* bilayer of GaSe-type Ga2SSe (S-Ga-Ga-Se from the bottom) on GaSe in AbbA CbbC stacking, sites lettered from the bottom, anions in capitals, strained to a common lattice: optB86b-vdW (remark: not checked against measurements; sensitive to the choice of valence shells) ΔE w.r.t. AbbA BaaB stacking -3.38 meV per unit cell, vdW gap d_vdW (atomic plane to atomic plane) 3.124 angstrom
* a bilayer of GaSe-type In2SeTe (Te-In-In-Se from the bottom) on GaSe-type In2SeTe (Se-In-In-Te from the bottom) with its upper layer shifted 1/6 of the cell's long diagonal from AbbA AccA stacking, sites lettered from the bottom, anions in capitals, AbbA BaaB is at 1/3: r2SCAN+rVV10 (remark: not checked against measurements) ΔE w.r.t. AbbA BaaB stacking 57.47 meV per unit cell, vdW gap d_vdW (atomic plane to atomic plane) 3.869 angstrom
* antiparallel bilayer of GaSe-type AlTe with its upper layer shifted 5/6 of the cell's long diagonal from AbbA AccA stacking, sites lettered from the bottom, anions in capitals, AbbA BaaB is at 1/3: r2SCAN+rVV10 (remark: not checked against measurements) ΔE w.r.t. AbbA BaaB stacking 48.01 meV per unit cell, vdW gap d_vdW (atomic plane to atomic plane) 4.044 angstrom
* a bilayer of GaSe-type Ga2SSe (Se-Ga-Ga-S from the bottom) on GaSe-type Ga2SSe (S-Ga-Ga-Se from the bottom) in AbbA CbbC stacking, sites lettered from the bottom, anions in capitals: r2SCAN+rVV10 (remark: not checked against measurements) ΔE w.r.t. AbbA BaaB stacking 5.11 meV per unit cell, vdW gap d_vdW (atomic plane to atomic plane) 3.347 angstrom, rigid-layer shear (C) mode frequency 12.8 cm-1, rigid-layer breathing mode frequency 25.3 cm-1